Computed values

1. monoclinic hafnium(IV) oxide, Ca–vacancy complex (Ca_Hf–Vac_O), on the O site with 3 Hf neighbours at a mean 2.08 Å, net spin 1 μB at charge -1 and 0 μB at charge -2, in a metastable form at charge -2: HISS (remark: such values missed their lab check) vertical optical ionization energy, electron to the conduction band, initial charge state -2 1.94 eV
2. alpha-quartz SiO2 (P3221), Al on Si's site next to Sn on Si's site, net spin 0 μB at charge -1 and 1 μB at charge -2: r2SCAN (remark: the same atoms are lower as another defect; the pair isn't bound at some charges; such energies were too low in their lab check) vertical optical ionization energy, electron to the conduction band, initial charge state -2 2.24 eV, vertical transition energy for radiative hole capture, initial charge state -2 4.37 eV
3. disilicon dinitride oxide (Cmc2_1), substitutional F impurity at the O site (F_O), net spin 0 μB at charge +1 and 1 μB at charge 0: DD-r2SCAN (remark: one charge is never the lowest (negative U); such values missed their lab check) vertical optical ionization energy, electron to the conduction band, initial charge state 0 5.48 eV, vertical transition energy for radiative hole capture, initial charge state 0 2.56 eV
4. 4H-carborundum, Ru interstitial defect (Ru_i), net spin 1 μB at charge +1 and 0 μB at charge 0, in a metastable form at charge 0: r2SCAN (remark: one charge is never the lowest (negative U); a lower electronic state was found; such energies were too low in their lab check) vertical optical ionization energy, electron to the conduction band, initial charge state 0 1.21 eV, vertical transition energy for radiative hole capture, initial charge state 0 1.40 eV, E_abs for hole photoemission to the valence band from q = +1 (vertical) 2.60 eV
5. bixbyite diindium trioxide, Ti–vacancy complex (Ti_In–Vac_In), on the In site with 6 O neighbours at a mean 2.18 Å and the In site with 6 O neighbours at a mean 2.19 Å, net spin 2 μB at charge +2 and 1 μB at charge +1: HSE06 (remark: the same atoms are lower as another defect; the host also self-traps holes; such energies were too low in their lab check) E_abs for hole photoemission to the valence band from q = +2 (vertical) 1.63 eV
6. indium gallium zinc oxide (P2/m), W–F complex (W_In–F_i), with its cations ordered, on the In site with 6 O neighbours at a mean 2.19 Å, net spin 0 μB at charge +2 and 1 μB at charge +1, in a metastable form at charge +1: r2SCAN (remark: such energies were too low in their lab check) vertical optical ionization energy, electron to the conduction band, initial charge state +1 1.19 eV, vertical transition energy for radiative hole capture, initial charge state +1 0.60 eV
7. ordered Hf0.5Zr0.5O2 (Pc), Mg–H complex (Mg_Hf–H_i), net spin 1 μB at charge 0 and 0 μB at charge -1, in a metastable form at charge 0: r2SCAN (remark: one charge is never the lowest (negative U); the host also self-traps holes; such energies were too low in their lab check) E_abs for hole photoemission to the valence band from q = 0 (vertical) 1.56 eV
8. wurtzite AlN (P63mc), Ta on Al's site, net spin 2 μB at charge 0 and 3 μB at charge -1: DD-r2SCAN (remark: such values missed their lab check) vertical optical ionization energy, electron to the conduction band, initial charge state -1 2.20 eV, vertical transition energy for radiative hole capture, initial charge state -1 4.45 eV, E_abs for hole photoemission to the valence band from q = 0 (vertical) 6.64 eV
9. C (Fd-3m), S on C's site, net spin 0 μB at charge 0 and 1 μB at charge -1: HSE06 (remark: such energies were too low in their lab check) vertical optical ionization energy, electron to the conduction band, initial charge state -1 0.31 eV, vertical transition energy for radiative hole capture, initial charge state -1 4.99 eV
10. anatase titanium(IV) oxide (I4_1/amd), substitutional Mg impurity at the Ti site (Mg_Ti), net spin 1 μB at charge +1 and 0 μB at charge 0: DD-r2SCAN (remark: the same atoms are lower as another defect; the host also self-traps holes; such values missed their lab check) E_abs for hole photoemission to the valence band from q = +1 (vertical) 2.59 eV
11. monoclinic ZrO2 (P21/c), C on O's site, on the O site with 3 Zr neighbours at a mean 2.09 Å, net spin 1 μB at charge +3 and 2 μB at charge +2: HISS (remark: it has rearranged away from the named sites; one charge is never the lowest (negative U); the spin is unsure; such values missed their lab check) vertical optical ionization energy, electron to the conduction band, initial charge state +2 4.80 eV
12. rock-salt magnesium monoxide, H interstitial defect (H_i), net spin 0 μB at charge +1 and 1 μB at charge 0: DD-r2SCAN (remark: one charge is never the lowest (negative U); such values missed their lab check) vertical optical ionization energy, electron to the conduction band, initial charge state 0 6.30 eV, vertical transition energy for radiative hole capture, initial charge state 0 2.32 eV
13. hexagonal lanthanum sesquioxide (P-3m1), substitutional C impurity at the La site (C_La), net spin 0 μB at charge -1 and 1 μB at charge -2, in a metastable form at charge -1: HSE06 (remark: it has rearranged away from the named sites; one charge is never the lowest (negative U); the same atoms are lower as another defect; such energies were too low in their lab check) vertical optical ionization energy, electron to the conduction band, initial charge state -2 2.20 eV
14. beta-gallium sesquioxide, F–vacancy complex (F_O–Vac_Ga), on the Ga site with 4 O neighbours at a mean 1.84 Å and the O site with 3 Ga neighbours at a mean 1.91 Å, net spin 1 μB at charge -1 and 0 μB at charge -2, in a metastable form at charge -1: r2SCAN (remark: the host also self-traps holes; such energies were too low in their lab check) E_abs for hole photoemission to the valence band from q = -1 (vertical) 1.82 eV
15. sapphire (aluminum(III) oxide), Al interstitial (Al_i), net spin 1 μB at charge 0 and 0 μB at charge -1, in a metastable form at charge 0: r2SCAN (remark: such energies were too low in their lab check) vertical optical ionization energy, electron to the conduction band, initial charge state -1 2.02 eV, vertical transition energy for radiative hole capture, initial charge state -1 5.13 eV